Simulation summary

We ran PBE0-D3(BJ) on r²SCAN+rVV10 geometries on one NH3 molecule in porous OSG low-k dielectric (SiCOH) with Si:CH3 = 3:2 (represented by Si$_{27}$C$_{18}$O$_{45}$H$_{54}$) (lowest-energy site in one cell, centered 2.47 Å from the nearest atom of the pristine glass, shortest contact H–O 2.39 Å) (remark: not checked against measurements; the glass is a bond-switching model) and found that its solution energy E$_{sol}$ (gas-phase reference, negative = bound) is -0.36 eV.
We ran HSE06-D3(BJ)//r²SCAN+rVV10 on an inhibitor layer of phenol (bound by phenol → C6H5O* + H*, opening a bond of the surface) on non-crystalline Si$_{3}$N$_{4}$ with 4.3 surface NH$_{2}$ and 4.3 surface NH per square nanometer (1.16 nm² supercell) (remark: r2SCAN+rVV10 missed its lab check on layers' densities and losses; one patch of a glass that a learned potential made; sensitive to the site; the slab has a lower form) and found that its differential adsorption reaction energy per molecule, 0 → 0.9 molecules/nm² (negative = exothermic) is -1.89 eV, its differential adsorption reaction energy per molecule, 0.9 → 1.7 molecules/nm² (negative = exothermic) is -1.81 eV and its differential adsorption reaction energy per molecule, 1.7 → 2.6 molecules/nm² (negative = exothermic) is -1.10 eV.
When one HCl molecule in fluorosilicate glass (SiOF) with 7 atomic percent fluorine (model composition Si$_{36}$F$_{8}$O$_{68}$) (lowest-energy site in one cell, centered 3.09 Å from the nearest atom of the pristine glass, shortest contact H–O 2.14 Å) is calculated with PBE0-D3(BJ) on r²SCAN+rVV10 geometries (remark: not checked against measurements; the glass is a bond-switching model), the solution energy E$_{sol}$ (gas-phase reference, negative = bound) is -0.36 eV.
When substitutional I on the C site in 3C-silicon carbide (q = +3, defect density 1×10²⁰ cm⁻³, without phonon-carrier scattering) is calculated with r²SCAN + T-matrix and Boltzmann transport (remark: this method missed its lab check on dopants that give free carriers; the defect's scattering is probably a little low; may not be converged in the phonon mesh), the phonon heat conductivity at a temperature of 200 K is 219 W/mK, the phonon heat conductivity at a temperature of 400 K is 143 W/mK and the phonon heat conductivity at a temperature of 600 K is 108 W/mK.
When the gas-phase dissociative electron attachment e⁻ + RuI(CO)2 → RuI(CO)⁻ + CO is calculated with ωB97M-V//ωB97X-D3(BJ) (remark: not checked against measurements), the 0 K thermochemical threshold energy is -0.63 eV.
We ran PBE0-D3(BJ)//ωB97X-D3(BJ) on WF$_{3}$Cl$_{2}$ → WF$_{2}$Cl$_{2}$ + F (gas phase) (remark: not checked against measurements) and found that its BDE(0 K) is 4.73 eV.
When a defect pair of substitutional B on the Ge site and a Si-site vacancy in zinc-blende GeSi (F$\bar{4}$3m, cubic) (ordered alloy, total magnetic moment 0 μB for q = +1 and 1 μB for q = 0) is calculated with DD-r²SCAN (remark: the carrier changes its orbital on the way; from an extrapolated curve; such barriers missed their lab check, and real ones can be far lower), the classical barrier for electron capture at charge state +1 (configuration-coordinate diagram) is 2.41 eV.
We ran PBEsol + Kubo-Greenwood on randomly placed C vacancies in tantalum carbide (TaC) (Fm$\bar{3}$m, cubic) (c = 5.8/100 per lattice site, or 12% relative to C sites only, static ions, directional average) (remark: not checked against measurements) and found that its residual resistivity ρ$_{0}$ is 80.4 μΩ cm and its ρ$_{res}$/c (c = defect concentration) is 14 μΩ cm per % of sites.
We ran ωB97M-V//ωB97X-D3(BJ) on an intermediate of the gas-phase reaction Hf(CH3O)(MeCp)2(CH3) + cyclo[NHSiH2NHSiH2] → Hf(NHSiH2NHSiH2OCH3)(MeCp)2(CH3) (singlet, with both the old and the new bonds; second reactant: a molecular model of a silazane ring of two Si; surface modeled: silicon nitride) (remark: not checked against measurements; a structure keeps a stray imaginary mode) and found that its enthalpy relative to the separated reactants at 298 K is -67.2 kJ mol⁻¹.
When wurtzite AlN doped with 33.3% Sc on the cation sites (film orientation (0001), biaxial strain 0%, one Al$_{32}$Sc$_{16}$N$_{48}$ SQS, switching path: uniform, via layered hexagonal) is calculated with DFT-r2SCAN (remark: not checked against measurements), the switching barrier E$_{b}$ is 240.8 meV per formula unit and the energy offset of the reversed-polarization state from the starting state, without dopant migration is 1.3 meV per formula unit.
We ran DFT-r2SCAN on an O atom (bonded to 3 In; to 4 In without the defect; 2.37 Å from the defect) at an O vacancy holding one H (charge +1; as H on metal; the missing O was bonded to 2 In and 1 Zn; nearest metals In at 1.9 Å, Zn at 2.3 Å, In at 2.6 Å, Ga at 2.9 Å and Ga at 3.3 Å) in In-Ga-Zn oxide (amorphous, 3:2:1 metal atomic ratio) (remark: such values missed their lab check; a learned potential made the glass; includes a lasting rearrangement of the glass) and found that its ¹⁷O quadrupolar coupling constant C_Q is 4.41 MHz and its asymmetry η$_{Q}$ of the quadrupole coupling tensor is 0.14.
We ran r²SCAN+rVV10 on the reaction N-H* + AsH3 → N-AsH2* + H2 on amorphous Si2N2O with 1.7 NH2, 3.4 OH and 3.4 NH per nm² (1.18 nm² cell) (remark: one patch of a glass that a learned potential made; the slab has a lower form) and found that its H-H separation at the saddle point (bond formed in the reaction) is 1.94 Å, its d$_{TS}$(As–N) of the bond formed in the reaction is 2.07 Å, its N–H separation at the saddle point for the bond that breaks is 1.03 Å, its As–H separation at the saddle point for the bond that breaks is 1.96 Å and its lower bound on the saddle-point imaginary frequency is 91 1/cm.
When interstitial Al in Ti2CN (I41/amd) (an ordered alloy) is calculated with RPBE on r²SCAN geometries (remark: not checked against measurements), the solution energy of Al relative to bulk Al is 7.09 eV.
When gaseous BrF3 (name: bromine trifluoride) is calculated with ωB97X-D3(BJ), the charge on the Br atom from Hirshfeld population analysis (HPA) is 0.57 e, the least positive Hirshfeld charge at a single F center is -0.24 e and the most positive Hirshfeld charge on a single F atom is -0.09 e.
When a Pt interstitial in 2H-molybdenum disulphide (P6$_{3}$/mmc, hexagonal) is calculated with DD-RSH-CAM (remark: a lower state may be missing; a further charge may be stable; this method missed its lab check), the only stable charge state is 0.00 e.
When a C atom (bonded to 3 H and N; one of 2 alike) of intact adsorbed SiMe3(NMe2) on clean NiSi(010) slab (Miller indices referred to the Pnma cell with b shortest) (θ = 0.89 nm⁻²) is calculated with PBEsol ΔSCF on r²SCAN+rVV10 geometries (remark: not checked against measurements; the thin slab distorts; the surface is metastable, as it has a lower form), the shift in carbon 1s binding energy, after adding the work function of the surface without adsorbate, from that of C bonded to 3 H and one N in N,N-dimethyltrimethylsilylamine vapour is -0.56 eV.